Simulation summary

When the (010) surface of AgGa2Al3 in C2/m (4.3 Å film) is calculated with PET-OMAD-S (machine-learned potential), the surface energy is 0.93 J/m². We ran HSE06 on the (11-20) surface of Co3Ni in R-3m (4.9 Å film) (remark: doubtful: it includes the strain energy of another functional's geometry) and found that its surface energy is 1.97 J/m². We ran r2SCAN+SOC on AlCuNiCo (1 1 0) in F-43m (4.0 Å thick layer) (remark: doubtful: it includes the strain energy of another functional's geometry) and found that its surface energy is 1.87 J/m². When a neutral oxygen vacancy in PdBaSbO6 in P312 (27 atoms/cell) is calculated with HSE03, the density of states within about 0.4 eV of the Fermi level is 0.416 states/eV per atom. When WTe2 in Pmn21 is calculated with rVV10, the density of states within about 0.4 eV of the Fermi level is 0.286 states/eV per atom. When A-type lanthanum oxide is calculated with r2SCAN+D3(BJ), the theoretical widest gap near the Fermi level is 4.230 eV and the theoretical gap between filled and empty levels is 4.230 eV. As measured, La2O3 (P-3m1) has a band gap of 5.5 eV. We ran r2SCAN+rVV10 on a two-dimensional crystal of CdPb3SSe3 in Imm2 (layer count 1) and found that its hole mass (harmonic mean over directions) is 0.332 m_e. When a neutral Ta vacancy (site 2 of 2) in Ta3NbW4 in Pmmm (32-atom cell) is calculated with PBEsol, the density of states within about 0.4 eV of the Fermi level is 0.775 states/eV per atom. When a neutral lanthanum antisite on the yttrium site in Sn3Y2La3 in P63/mcm (32 atoms/cell) is calculated with HSE06, the density of states within about 0.4 eV of the Fermi level is 0.689 states/eV per atom. We ran rVV10 on Mo5Nb4Ti (1 0 1) in P4/mmm (12.5 Å thick layer) (remark: doubtful: it includes the strain energy of another functional's geometry) and found that its surface energy is 3.11 J/m². We ran PBEsol on ordered Sn0.5Si0.3Ge0.2 in Cm and found that its density of states within about 0.4 eV of the Fermi level is 0.105 states/eV per atom and its energy of mixing from SnGe and SnSi in the Cm structure is 7.975 meV/atom. We ran PBEsol on Al5Rh2Hf in I4/mmm and found that its formation energy is -0.73 eV per atom. We ran HSE06 on aluminum-site magnesium (site 4 of 4) in Al4Ga2P3As3 in P3m1 (1 in every 16 substituted) and found that its theoretical widest gap near the Fermi level is 1.878 eV and its theoretical gap between filled and empty levels is 0.000 eV. We ran r2SCAN+rVV10 on PbClI (1 0 0) in P4/nmm (9.5 Å thick layer) and found that its surface energy is 0.22 J/m². When Al4CoY2Ge2 in I4/mmm is calculated with SevenNet-0 (machine-learned potential), the lowest optical phonon at the zone centre (negative if imaginary) is 61.92 cm⁻¹. We ran r2SCAN+rVV10 on a neutral nickel vacancy in Ni3Mg2B in R-3m (24 atoms/cell) and found that its density of states within about 0.4 eV of the Fermi level is 0.499 states/eV per atom. When AlFeGe (0 0 1) in P4/nmm (5.5 Å thick layer) is calculated with HISS, the theoretical band gap is 0.00 eV. When Co2La2Mg (0 1 0) in Immm (8.6 Å thick layer) is calculated with rMS-RPBEl, the density of states within about 0.2 eV of the Fermi level is 1.067 states/eV per atom. When Ba3SiS4O in R3m is calculated with SevenNet-0+D3(BJ) (machine-learned potential), the volume is 27.7 Å³ per atom. We ran PBEsol on calcium-site barium (20-fold site) in Ni8PtCa3 in R-3m (1 in every 9 substituted) (remark: doubtful: it relaxed to a cell whose proportions differ from the given one's by over 8%) and found that its density of states within about 0.4 eV of the Fermi level is 1.091 states/eV per atom, its spin polarisation near the Fermi level is -25.63 %, its net spin moment of the cell is 6.923 μB and its largest spin moment on one atom is 0.371 μB. When the (110) surface of Ti3Zn2Ga in P4/mmm (5.9 Å film) is calculated with HSE06 (remark: doubtful: the k-mesh, or the interpolation on it, may be too coarse), the density of states within about 0.2 eV of the Fermi level is 0.574 states/eV per atom. We ran TASK on the (1 0 1) face of rubidium calcium chloride (RbCaCl3) in P4/mbm (8.7 Å thick layer) and found that its ionization energy is 7.55 eV. When germanium-site antimony in GaMo4GeC2 in P-6m2 (1 in every 4 substituted) is calculated with r2SCAN, the substitution energy is 0.87 eV. We ran PBEsol on Ti2Zr2Hf3N7 in C2/m and found that its bulk modulus is 276 GPa.